{"compound": "tetragonal Ti2Pt9Zn intermetallic", "space_group": "P4/mmm", "system": "Vac_Pt[0] (site 1 of 4), calculated in a cell of 24 atoms", "method": "DFT-r2SCAN", "average nearest-neighbor outward relaxation at the defect site [angstrom]": -0.019, "max. displacement of host atoms [angstrom]": 0.034}